Calculated properties

r²SCAN run on Hf₃Ni₂Cu₄ (space group P-62m, no. 189) finished: colour parameter L* = 75, color coordinate a* = 2, CIE 1976 b* coordinate = -3, chroma (C*_ab) = 4
r²SCAN run on Zr₅Fe₂ (space group C2/c, no. 15) finished: logarithmic derivative of the magnetic moment with respect to volume = 14.4, B = 94.2 GPa
r2SCAN+rVV10 run on Rb₂RuBr₄F₂ (space group C2/m, no. 12) finished: energy above the ground-state hull = 20 meV/atom, cohesive energy (E_coh) = 3.42 eV per atom, crystal density = 4.20 g/cm3
r²SCAN run on MgSb (space group Pbca, no. 61) finished: r2SCAN E_g w/o SOC = 1.18 eV
r²SCAN run on CuGaSnS₄ (space group I-4, no. 82), tin-119 Mössbauer spectra finished: tin isomer shift referenced to SnO₂ or CaSnO₃ = 1.49 mm/s, quadrupolar splitting for Sn = 0.03 mm/s, tin electric field gradient (V_zz) = -0.31 ×10²¹ V/m², EFG asymmetry parameter η at the Sn site = 0.00
r2SCAN+U run on Ca₂ZrVO₆ (space group C2/m, no. 12) finished: elastic constant C11 = 305 GPa, elastic constant C12 = 90.5 GPa, elastic constant C13 = 138 GPa, elastic constant C22 = 293 GPa, elastic constant C23 = 117 GPa, elastic constant C33 = 314 GPa
r²SCAN run on Ta₄Co₅As₅ (space group I-4, no. 82) finished: VB1–VB2 splitting = 0.00 eV
r²SCAN run on CoAlAm3S7 (space group P63) finished: Co 3d orbital occupancy per atom = 7.7, E_F-referenced center of mass of the occupied Co 3d partial DOS = -2.05 eV, Al 3p orbital occupancy per atom = 1.6, Am 6d orbital occupancy per atom = 1.8, Am 5f orbital occupancy per atom = 6.5, E_F-referenced center of mass of the occupied Am 5f partial DOS = -0.77 eV
r2SCAN+rVV10 run on C18H20CuN6O14 (space group P-1) finished: DOS effective mass m_d* of the conduction band = 4.5 m_0, effective conduction band density of states (300 K) = 2.4e+20 cm^-3, spacing of the two lowest conduction bands in the spin channel of the CBM = 0.04 eV, energy separation to the opposite-spin conduction band minimum = 0.03 eV, hole DOS mass m_dh = 14 m_0, valence band effective density of states N_v at 300 K = 1.3e+21 cm^-3
r²SCAN run on ScMg₅ (space group C2/m, no. 12) finished: Sc 3d contribution to N(E_F) in states per eV per Sc atom = 1.60
r2SCAN+U shifted to the HSE06 gap run on NaMgVCl6 (space group P-31c) finished: optical absorption edge at 1 μm⁻¹ (direct transitions only) = 3.03 eV, computed optical absorption onset relative to E_g = 0.17 eV, optical absorption edge at 10 μm⁻¹ (direct transitions only) = 4.57 eV, absorption coefficient at 589 nm from direct transitions = 0.00 per μm, limiting efficiency of a 0.5-micrometre-thick solar cell based on the direct absorption spectrum = 2.2 %
r²SCAN run on Pd₁₂InBi₃ (space group P4/mmm, no. 123) finished: Pd 4d contribution to N(E_F) in states per eV per Pd atom = 0.35, In 5s contribution to N(E_F) in states per eV per In atom = 0.043, In 5p contribution to N(E_F) in states per eV per In atom = 0.17, Bi 6s contribution to N(E_F) in states per eV per Bi atom = 0.039, Bi 6p contribution to N(E_F) in states per eV per Bi atom = 0.71